formula & symmetry & case & functional & remark & result \\
\hline
amorphous 1:1:2 indium-gallium-zinc oxide & - & O atom (neighbours Ga at 1.92 Å (which has 4 O), Ga at 1.99 Å (4 O), In at 2.10 Å (5 O), Zn at 2.32 Å (4 O); 3.8 Å from the defect) at an O vacancy (charge +2; the missing O was bonded to 2 Ga and 1 Zn; nearest metals Zn at 1.9 Å, Ga at 2.2 Å, Zn at 2.5 Å, Zn at 2.6 Å and Ga at 2.9 Å) & r2SCAN ΔSCF & not checked against measurements; a learned potential made the glass; includes a lasting rearrangement of the glass; without the cell's charged background, about 0.2 eV higher per unit of positive charge & O 1s core-level binding energy shift relative to the O average in the defect-free film 1.07 eV \\
amorphous In-Ga-Zn oxide (In:Ga:Zn = 3:1:2) & - & O atom (neighbours Ga at 1.86 Å (which has 3 O), Zn at 1.89 Å (4 O), In at 2.12 Å (5 O); 2.38 Å from the defect) at an O vacancy holding one H (charge -1; as H on metal; the missing O was bonded to 2 In and 1 Ga; nearest metals In at 2.0 Å, In at 2.3 Å, Ga at 2.4 Å, Ga at 3.0 Å and Zn at 3.5 Å) & LAK ΔSCF on r2SCAN geometries & not checked against measurements; a learned potential made the glass; metals trap two of the electrons, and in HSE06 such forms are almost never as stable as charge +1; without the cell's charged background, about 0.2 eV higher per unit of positive charge & O 1s core-level binding energy shift relative to the O average in the defect-free film -0.44 eV \\
Hf0.5Zr0.5O2/SiO2 on Si(001) & - & O atom (bonded to 2 Si at 1.65 to 1.66 Å with an angle of 145°; 1.7 Å from the defect's centre; 0.1 Å into the Si from the Si/SiO2 interface at the channel's upper face) at a Si dangling bond (backed by two Si and one O) (charge 0; spin moment 1 μB; 0.6 Å into the Si from the Si/SiO2 interface at the channel's upper face) in a stack & PBEsol ΔSCF on HSE06 geometries & atoms' shifts narrowly missed their lab check; one small model of the interface; the mean of any spin-split line & O 1s BE shift vs. the same atom without the defect -0.12 eV \\
amorphous Ga-Zn oxide (Ga:Zn = 1:1) & - & O atom (neighbours Ga at 1.90 Å (which has 4 O), Zn at 1.97 Å (3 O), Zn at 2.05 Å (4 O), Zn at 2.13 Å (4 O); 3.48 Å from the defect) at interstitial H (charge -1; as H on metal; nearest metals Zn at 1.7 Å, Zn at 1.9 Å, Zn at 2.3 Å, Zn at 2.8 Å and Zn at 3.0 Å) & HSE06 ΔSCF on r2SCAN geometries & not checked against measurements; a learned potential made the glass; usually not the lowest form at this charge; includes a lasting rearrangement of the glass; without the cell's charged background, about 0.2 eV higher per unit of positive charge & O 1s core-level binding energy shift relative to the O average in the defect-free film 0.25 eV \\
Al$_2$O$_3$ film on the In-terminated InP(001) substrate & - & O atom (bonded to 2 Al at 1.81 to 1.85 Å and 1 In at 2.14 Å; 0.7 Å into the amorphous Al2O3 from the interface) in a stack & r2SCAN ΔSCF on HSE06 geometries & atoms' shifts narrowly missed their lab check; one small model of the interface & ΔE$_B$(O 1s) referenced to the average line position inside the a-Al$_2$O$_3$ layer -0.43 eV \\
wurtzite ZnO & P63mc & Sn on Zn's site next to a vacancy of Zn, charge 0, atom: O with 3 Zn at 1.88 to 1.89 Å, 2.1 Å from the defect & PBEsol ΔSCF on r2SCAN geometries & such values missed their lab check & ΔBE(O 1s) vs. defect-free bulk -1.16 eV \\
amorphous 1:3:6 indium-gallium-zinc oxide & - & O atom (neighbours Zn at 1.90 Å (which has 3 O), Ga at 1.93 Å (4 O), Zn at 1.95 Å (4 O), Zn at 2.21 Å (4 O); 2.63 Å from the defect) at an O vacancy holding one H (charge +1; as H on metal; the missing O was bonded to 1 Ga and 3 Zn; nearest metals Ga at 1.7 Å, Zn at 2.1 Å, Zn at 2.4 Å, Zn at 2.8 Å and Zn at 3.3 Å) & r2SCAN ΔSCF & not checked against measurements; a learned potential made the glass; without the cell's charged background, about 0.2 eV higher per unit of positive charge & O 1s core-level binding energy shift relative to the O average in the defect-free film 0.28 eV \\
HfSiO4 & I41/amd & N on O's site next to a vacancy of O, charge +1, atom: O with 2 Si at 1.65 to 1.83 Å and 1 Hf at 2.25 Å, 3.0 Å from the defect & PBEsol ΔSCF on r2SCAN geometries & such values missed their lab check & ΔBE(O 1s) vs. defect-free bulk 1.06 eV \\